S$_{4}$SnTi [P3m1] by r2SCAN+D3(BJ) -> theoretical E$_{g}$^dir 0.806 eV
ordered BCl$_{1.5}$I$_{1.5}$ [Pm], at 4.5 gigapascals by HSE06+D3 -> theoretical band gap 3.42 eV
Al$_{3}$NiW$_{2}$ [R$\bar{3}$m] by r²SCAN -> a-axis length 4.991 Å, c-axis lattice parameter 11.36 Å, crystallographic density D$_{x}$ 10.32 g/cm³, average nearest-neighbor distance ⟨d$_{NN}$⟩ 2.499 Å, mean nearest-neighbour (NN) distance of tungsten for a coordination number of 16 2.890 Å
BaH$_{4}$Pt [Immm] by MS2 (remark: doubtful: it includes the strain energy of another functional's geometry) -> formation enthalpy -0.56 eV/atom
Sr2Mn2OSe2F2 [I4/mmm], at 12 GPa by HSE12s -> largest single-site spin moment (m$_{max}$) 4.532 Bohr magnetons
Te$_{2}$TlY [R$\bar{3}$m] by GGA-PBEsol (remark: doubtful) -> static dielectric constant 21.9
CuNi$_{2}$ [P$\bar{3}$m1] by PET-OMat-S (machine-learned potential) -> mean atomic volume 11.0 A^3/atom
CsSc2F7 [Cmmm] by GGA-PBEsol -> Θ$_{D}$ (elastic) 437.6 K
V3C2N [Immm], +1.5% biaxial strain in the (001) plane by HSE06 -> theoretical band gap 0.00 eV
SnGe [R-3m], at 1 GPa by GFN1-xTB (tight binding) -> mean atomic volume 28.1 A^3/atom
GaAlB2P4 [Pm] by BLYP -> mean atomic volume 16.8 A^3/atom
InAlPAs [R3m], -1% biaxial strain in the (0001) plane by r²SCAN -> mean atomic volume 23.9 A^3/atom
AsGaIn$_{2}$P$_{2}$ [Imm2] by GGA-PBEsol -> lowest zone-center optical phonon frequency (negative if imaginary) 65.59 1/cm, κ$_{l}$,avg (300 K) 26.12 W/(m·K), lattice thermal conductivity (κ$_{xx}$ + κ$_{yy}$ + κ$_{zz}$)/3 at 300 K with one isotope per element 26.32 W/(m·K)
BaF$_{6}$Pb$_{2}$ [Immm] by N12 (remark: doubtful) -> direction-averaged hole mass m$_{h}$ (harmonic mean) 3.229 m0
lithium orthoniobate [I$\bar{4}$2m] by GGA-PBEsol -> formation enthalpy -2.43 eV/atom
BrF$_{2}$K [P6$_{3}$/mmc] by HSE06 -> theoretical band gap 4.33 eV
CdHgZn2S4 [Cm], +0.75% uniaxial strain along [010] by r²SCAN -> d$_{max}$ from S to its first coordination shell 2.553 Å, average lateral strain -0.241 %
AlCo$_{4}$Ti$_{3}$ [Im$\bar{3}$m], lattice fixed to that of Co$_{4}$Ti$_{3}$Fe by r²SCAN (remark: without LO-TO splitting) -> highest-frequency Γ mode without LO–TO splitting 337 1/cm
In$_{4}$N$_{3}$Te [Pm$\bar{3}$m] by r²SCAN -> mean density of states in a window of roughly ±0.4 eV centred on E$_{F}$ 0.128 states/eV per atom
Ag$_{3}$BiS$_{2}$Te$_{2}$ [C2] by r²SCAN -> ⟨d⟩ from the Bi site to its 2 NNs 2.598 Å
In$_{2}$N$_{4}$SiZn [Pm] by MACE-MPA-0 (machine-learned potential) (remark: without LO-TO splitting) -> highest-frequency Γ mode without LO–TO splitting 748 1/cm
BaBiCaF [P4/nmm] by GGA-PBEsol -> electron effective mass m* 0.72 m0
ordered Al$_{0.5}$In$_{0.5}$P$_{0.25}$As$_{0.25}$Sb$_{0.5}$ [Fmm2], uniaxially strained by -1% along [100] by r²SCAN -> mean atomic volume 27.8 A^3/atom
GaIn$_{2}$Sb$_{3}$ [P3m1] by GGA-PBEsol -> lowest zone-center optical phonon frequency (negative if imaginary) 30.22 1/cm, κ$_{l}$,avg (300 K) 10.26 W/(m·K), κ$_{lat}$ ⊥ c at 300 K 10.44 W/(m·K), κ$_{ph}$ ∥ c at 300 K 9.898 W/(m·K), lattice thermal conductivity (κ$_{xx}$ + κ$_{yy}$ + κ$_{zz}$)/3 at 300 K with one isotope per element 10.34 W/(m·K)